Simulation summary

| formula | space group | system | functional | remark | result | lab value |
|---|---|---|---|---|---|---|
| ordered MgGeAs₁.₅P₀.₅ | #5 | gap: own, wavelength: 800, thickness: 500 | r2SCAN with independent particles and r2SCANh's gap, where absorption reaches 1 per μm | - | photon energy at which absorption reaches 1 per μm 2.16 eV | - |
| Rh₂ZrSi | #63 | - | r2SCAN, for the best-conducting or the mean polarisation | above a zero of ε1 at 0.95 eV that is too damped to count | energy of the lowest plasmon for the best-conducting or the mean polarisation 20.37 eV | - |
| Ca₂Hf₇O₁₆ | #148 | - | PBE0 | - | calculated band gap 6.7 eV | - |
| AlTa₃N₄ | #221 | - | r2SCAN meta-GGA | - | ratio of the second-greatest to the greatest of the three principal plasma energies 1; share of sunlight that a flat surface absorbs 10 %; transmittance of daylight through a film 10 nm thick 37 %; plasmonic quality −ε1/ε2 at 633 nm 5.06; reflectance at 633 nm 93 %; contrast of the reflectance between polarisations at 633 nm 0 points | - |
| Na₃LaO₃ | #221 | - | G0W0 from r2SCAN | - | calculated excess of the least direct gap over the band gap by G0W0, before the exciton 0.00 eV | - |
| Ca₃Ti₂O₇ | #63 | - | r2SCAN meta-GGA | - | net moment 0.0 μB/atom | - |
| YMnW₂O₈ | #2 | - | r2SCAN+U | - | bulk modulus 139 GPa | - |
| Lu₂O₃ | #12 | temperature: 300, grain: 20 | Boltzmann equation in PET-MAD, on a structure that the potential relaxed and DFT didn't | - | mean lattice thermal conductivity at 300 K by the Boltzmann equation in a learned potential 4.26 W/(m K); lattice thermal conductivity in its best direction at 300 K by the Boltzmann equation in a learned potential 4.84 W/(m K); lattice thermal conductivity in its worst direction at 300 K by the Boltzmann equation in a learned potential 3.90 W/(m K); ratio of the best direction's lattice thermal conductivity to the worst's at 300 K by the Boltzmann equation in a learned potential 1.24; mean lattice thermal conductivity with one isotope of each element at 300 K by the Boltzmann equation in a learned potential 4.27 W/(m K); mean width of the phonons, as a share of their frequency, at 300 K by the Boltzmann equation in a learned potential 3.43 % | Lu2O3 (bixbyite, Ia-3): thermal conductivity = 12.5 W/(m K) (298 K) |
| HfTi3O8 | P-1 | - | r2SCAN meta-GGA | - | volume 10 Å³/atom | - |
| ordered Sc₀.₅Al₀.₅N | #33 | wavelength: 589 | HSE06 with independent particles | - | absorption coefficient at 589 nm on HSE06's bands 0 per μm; electronic permittivity by independent particles on HSE06's bands 4.78; Abbe number on HSE06's bands 26.8 | - |
| CrB | Cmcm | - | r2SCAN meta-GGA | - | calculated band gap 0.0 eV | band gap = 0 eV (orthorhombic, Bf type, metallic, no gap) |
| Li2BeI4 | I-42m | - | r2SCAN+rVV10 | - | bulk modulus 14 GPa | - |
| PdSbSe | #198 | - | r2SCAN meta-GGA | - | bulk modulus 91 GPa | - |
| Zr₃WN₆ | #36 | - | r2SCAN meta-GGA | - | electronic permittivity by r2SCAN 8.71 | - |
| Zn₃BeSe₄ | #215 | - | HSE06 hybrid DFT | - | calculated least direct gap 2.99 eV | - |
| La2SnO | P4/nmm | - | HSE06 hybrid DFT | - | calculated band gap 0.0 eV | - |